Computed values

## Cd/Si(100)
r2SCAN with HSE06 band edges results
electron barrier: 0.602 eV
hole barrier: 0.517 eV
experiment: Cd on Si: Schottky barrier for electrons = 0.78 eV (n-type Si, electrochemically deposited polycrystalline metal, I-V)

## orthorhombic YSi(010) deposited on tetragonal GeO₂(100)
r2SCAN+rVV10 with HSE06 band edges results
remark: this method failed a lab check: a barrier's change between two metals on one substrate
electron barrier: -0.534 eV
hole barrier: 4.28 eV

## face-centered cubic Pt(110) deposited on cubic Tl₂PtCl₆(110)
r2SCAN+rVV10 with HSE06 band edges results
remark: this method failed a lab check: a barrier's change between two metals on one substrate
electron barrier: 0.624 eV
hole barrier: 1.94 eV

## cubic V₃Si(100) deposited on cubic SrO(100)
r2SCAN+rVV10 with HSE06 band edges results
remark: this method failed a lab check: a barrier's change between two metals on one substrate
electron barrier: 1.22 eV
hole barrier: 3.55 eV

## ZrSi₂/Si(110), with Te segregation
r2SCAN with HSE06 band edges results
remark: this method failed a lab check: a barrier's change on adding atoms
electron barrier: 0.388 eV
hole barrier: 0.731 eV

## Ru2Si on BeTe(110)
r2SCAN with HSE06 band edges results
remark: this method failed a lab check: a barrier's change between two contacts on one III–V crystal; this method failed a lab check: a barrier's change between two nitrides or other such compounds on Si or Ge
electron barrier: 1.31 eV
hole barrier: 1.10 eV

## IrGe/InGaAs₂(110)
r2SCAN with HSE06 band edges results
remark: this method failed a lab check: a barrier's change between two contacts on one III–V crystal; this method failed a lab check: a barrier's change between two nitrides or other such compounds on Si or Ge
electron barrier: -0.134 eV
hole barrier: 0.653 eV

## body-centered cubic Mo(100) deposited on tetragonal YPO₄(110)
r2SCAN+rVV10 with HSE06 band edges results
remark: this method failed a lab check: a barrier's change between two metals on one substrate
electron barrier: 2.65 eV
hole barrier: 5.22 eV

## Cu(111)–ML MoS₂ interface
r2SCAN+rVV10 with HSE06 band edges results
remark: this method failed a lab check: a barrier's change between two contacts, against spectra
electron barrier: 0.493 eV
hole barrier: 1.58 eV

## Al/ZnS(001)
r2SCAN with HSE06 band edges results
remark: this method failed a lab check: a barrier's change between two contacts on one III–V crystal; this method failed a lab check: a barrier's change between two nitrides or other such compounds on Si or Ge
electron barrier: 0.888 eV
hole barrier: 2.47 eV
experiment: Al on ZnS: Schottky barrier for electrons = 0.8 eV (300 K)

## PtTe₂–ML GeSe interface
r2SCAN+rVV10 with HSE06 band edges results
remark: this method failed a lab check: a barrier's change between two contacts, against spectra
electron barrier: 1.08 eV
hole barrier: 0.793 eV

## Al-terminated γ-LiAlO2-type LiAlO₂(101)/Re(0001) interface
r2SCAN+rVV10 with HSE06 band edges results
electron barrier: 3.21 eV